DFT results

At the rMS-RPBEl level, La2Co3Ir in R-3m shows a density of states N(E) averaged over approximately E_F ± 0.4 eV of 1.247 states/eV per atom.

According to r2SCAN meta-GGA, tetragonal Sr2Au2Sb in P4/mbm, no. 127 has a density of states N(E) averaged over approximately E_F ± 0.4 eV of 0.401 states/eV per atom.

At the HSE06 hybrid DFT level, tetragonal Si3C2Ge in P-4m2, no. 115 shows a density of states N(E) averaged over approximately E_F ± 0.4 eV of 0.126 states/eV per atom.

At the LAK level, a neutral Te vacancy (site 2 of 6) in TiMoSeTe3 in P3m1 (36-atom cell) (remark: doubtful: the cell, or its vacuum, may be too small for this result) shows a density of states N(E) averaged over approximately E_F ± 0.4 eV of 0.277 states/eV per atom.

According to DFT (PBEsol), neutral interstitial B in cubic Sr3Ta4O12 in Im-3, no. 204 (38-atom supercell) has a density of states N(E) averaged over approximately E_F ± 0.4 eV of 0.151 states/eV per atom.

According to N12, a neutral Ba monovacancy (14-fold site) in rhombohedral Ba6Mg7 in R-3m, no. 166 (26-atom supercell) has a density of states N(E) averaged over approximately E_F ± 0.4 eV of 1.018 states/eV per atom.

According to vdW-DF3-opt1, BaMg6Ag3Au in P-6m2 has a density of states N(E) averaged over approximately E_F ± 0.4 eV of 0.530 states/eV per atom.

According to r2SCAN meta-GGA, NiAs-type aluminium arsenide has a density of states N(E) averaged over approximately E_F ± 0.4 eV of 0.190 states/eV per atom.

At the r2SCAN meta-GGA level, a neutral Cu monovacancy (next to 4 As, 2 Cu and 8 Pd) in tetragonal Pd4Cu3As in I4/mmm, no. 139 (32-atom supercell) shows a density of states N(E) averaged over approximately E_F ± 0.4 eV of 0.389 states/eV per atom.

At the HSE06 hybrid DFT level, tetragonal BaIrRhP2 in I-4m2, no. 119 shows a density of states N(E) averaged over approximately E_F ± 0.4 eV of 0.390 states/eV per atom.

According to BEEF-vdW, Pt substituting for Ni in VNi3Se4 in P-43m (1 in 12) has a density of states N(E) averaged over approximately E_F ± 0.4 eV of 0.848 states/eV per atom.

At the HSEsol level, a neutral Pd vacancy (site 1 of 2) in CaPd6In6 in C2/m (26-atom cell) shows a density of states N(E) averaged over approximately E_F ± 0.4 eV of 0.371 states/eV per atom.

According to DFT (PBEsol), a neutral B interstitial in Pt8PdCu2 in P-1 (33-atom cell) has a density of states N(E) averaged over approximately E_F ± 0.4 eV of 1.060 states/eV per atom.

At the DFT (PBEsol) level, a neutral Ni antisite on the B site in hexagonal YNi3AlB in P6/mmm, no. 191 (36-atom supercell) shows a density of states N(E) averaged over approximately E_F ± 0.4 eV of 0.577 states/eV per atom.

According to DFT (PBEsol), Zn substituting for Cu in Ir2PtCuAl8 in P422 (1 in 4) has a density of states N(E) averaged over approximately E_F ± 0.4 eV of 0.440 states/eV per atom.

According to r2SCAN meta-GGA, A15 triniobium germanide in Pm-3n, no. 223 has a density of states N(E) averaged over approximately E_F ± 0.4 eV of 1.064 states/eV per atom.

According to DFT (PBEsol), a neutral Rh vacancy (next to 3 Sn and 6 U) in URhSn in P-62m (27-atom cell) has a density of states N(E) averaged over approximately E_F ± 0.4 eV of 1.999 states/eV per atom, a near-E_F spin polarization of 77.04 %, a cell spin magnetic moment of 19.9 Bohr magnetons and a maximum local spin moment of 1.987 Bohr magnetons.

According to DFT (PBEsol), a neutral As vacancy in CrCo5As in P4/mmm (28-atom cell) (remark: doubtful) has a density of states N(E) averaged over approximately E_F ± 0.4 eV of 1.209 states/eV per atom, a near-E_F spin polarization of -40.94 %, a cell spin magnetic moment of 9.963 Bohr magnetons and a maximum local spin moment of 0.989 Bohr magnetons.

At the DFT (PBEsol) level, tetragonal Nb4BSi in P4/mcc, no. 124 shows a density of states N(E) averaged over approximately E_F ± 0.4 eV of 0.502 states/eV per atom.

At the r2SCAN meta-GGA level, a neutral Co antisite on the Ni site in orthorhombic Co4PtNi in Pmm2, no. 25 (36-atom supercell) shows a density of states N(E) averaged over approximately E_F ± 0.4 eV of 0.889 states/eV per atom, a near-E_F spin polarization of -67.98 %, a cell spin magnetic moment of 51.69 Bohr magnetons and a maximum local spin moment of 1.972 Bohr magnetons.

At the BEEF-vdW level, Ru2NiAgAl6 in C2 shows a density of states N(E) averaged over approximately E_F ± 0.4 eV of 0.219 states/eV per atom.

At the DFT-LDA level, Sn substituting for Al (next to 6 Al and 6 Cu) in Cu3Al4 in R-3m (25% Sn) shows a density of states N(E) averaged over approximately E_F ± 0.4 eV of 0.321 states/eV per atom.

At the GAM level, Ga on the Al site (site 1 of 2) in orthorhombic Co2NiCuAl4 in Amm2, no. 38 (substituted fraction x = 1/16) shows a density of states N(E) averaged over approximately E_F ± 0.4 eV of 0.553 states/eV per atom.

According to r2SCAN meta-GGA, Fe on the Au site in tetragonal Nb3Au2 in I4/mmm, no. 139 (substituted fraction x = 1/10) has a density of states N(E) averaged over approximately E_F ± 0.4 eV of 0.668 states/eV per atom, a near-E_F spin polarization of -6.42 %, a cell spin magnetic moment of 2.506 Bohr magnetons and a maximum local spin moment of 2.837 Bohr magnetons.

According to DFT (PBEsol), Ag on the Pd site in orthorhombic Pt5Pd2Zn in Pbam, no. 55 (substituted fraction x = 1/8) has a density of states N(E) averaged over approximately E_F ± 0.4 eV of 1.063 states/eV per atom.

According to DFT (PBEsol), Sn on the P site (site 2 of 2) in monoclinic In5P3As2 in C2/m, no. 12 (substituted fraction x = 1/9) has a density of states N(E) averaged over approximately E_F ± 0.4 eV of 0.463 states/eV per atom.

At the r2SCAN meta-GGA level, Hf on the Zr site in orthorhombic ZrGa2 in Cmmm, no. 65 (doped with 25% hafnium) (remark: doubtful: the k-mesh, or the interpolation on it, may be too coarse) shows a density of states N(E) averaged over approximately E_F ± 0.4 eV of 0.320 states/eV per atom.

At the DFT (PBEsol) level, Ta on the Co site in L12 CoPt3 (substituted fraction x = 1/8) shows a density of states N(E) averaged over approximately E_F ± 0.4 eV of 1.306 states/eV per atom, a near-E_F spin polarization of -42.80 % and a maximum local spin moment of 2.004 Bohr magnetons.

According to DFT (PBEsol), vanadium on the Cr site (next to 1 Cr, 1 Se and 5 Te) in monoclinic Cr5Te6Se2 in C2/m, no. 12 (substituted fraction x = 1/10) has a density of states N(E) averaged over approximately E_F ± 0.4 eV of 0.470 states/eV per atom, a near-E_F spin polarization of 57.91 %, a cell spin magnetic moment of 27.12 Bohr magnetons and a maximum local spin moment of 2.958 Bohr magnetons.

According to HSE06 hybrid DFT, a neutral Cu monovacancy in tetragonal Ti2WCu in P4/mmm, no. 123 (32-atom supercell) has a density of states N(E) averaged over approximately E_F ± 0.4 eV of 0.751 states/eV per atom.

According to DFT (PBEsol), a neutral Cu antisite on the Al site in orthorhombic HfCuGaAl in Pmmm, no. 47 (32-atom supercell) has a density of states N(E) averaged over approximately E_F ± 0.4 eV of 0.395 states/eV per atom.

According to r2SCAN meta-GGA, Ti4AgIn3 in I4/mmm has a density of states N(E) averaged over approximately E_F ± 0.4 eV of 0.955 states/eV per atom.